Within r2SCAN with spin–orbit coupling, C4H3FN2O2 (space group P2_1/c) is found to have a magnitude of the valence-band spin splitting of 0.00 meV, a valence-band spin-splitting constant of 0.00 eV Å, a spin splitting ΔCB of 0.00 meV and a conduction-band spin-splitting coefficient α of 0.00 eV Å.
Within r2SCAN, VWIr2 (space group Cmmm) is found to have a dip position in the reflection spectrum of 690 nm and a dip reflectance of 55 %.
Within r2SCAN, SrPdZnSb2 (space group P4/nmm) is found to have a compression modulus of 66 GPa.
Pd3Bi2Sb2 (space group C2/m) was studied in r2SCAN, where its magnitude of the Sb quadrupole coupling constant equals 200 MHz and its highest NQR transition frequency for Sb equals 53.5 MHz.
Within r2SCAN, C15 Laves phase BaRh2 is found to have a logarithmic derivative of the magnetic moment with respect to volume of 1.95 and a hydrostatic bulk modulus of 105 GPa.
CuCoSnS4 (space group Imma) was studied in r2SCAN, where its energy offset between the first and second valence bands equals 0.00 eV.
Sc6NS5 (space group C2/m) was studied in r2SCAN, where its volume-normalised absorption cross-section of a small spherical particle in water over 400–700 nm equals 36 μm²/μm³ and its volume-normalised absorption cross-section of a small spherical particle in water over 700–1350 nm equals 9.7 μm²/μm³.
Within r2SCAN+rVV10 shifted to the HSE06 gap, Pd(NO3)2 (space group P21/c) is found to have an index of refraction for b-polarized light (589 nm) of 1.92, a n(589 nm) for E ⊥ bc of 1.98 and a refractive index n in the crystallographic c direction at λ = 589 nm of 2.07.
SrVSeO6 (space group P-31c) was studied in r2SCAN, where its mean Bader effective charge QB of Sr equals 1.72 e, its mean Bader effective charge QB of V equals 2.20 e, its mean Bader effective charge QB of Se equals 2.85 e and its mean Bader effective charge QB of O equals -1.13 e.
Within r2SCAN, SrFeAl9 (space group P6_3/mmc) is found to have a compression modulus of 77 GPa.
YZr3 (space group P6_3/mmc) was studied in r2SCAN, where its ε1 at 633 nm equals -4.8 and its imaginary part of the dielectric function at 633 nm equals 27.
C10H12BrNO3 (space group P2_1) was studied in r2SCAN+rVV10, where its elastic modulus c46 equals 0.5 GPa.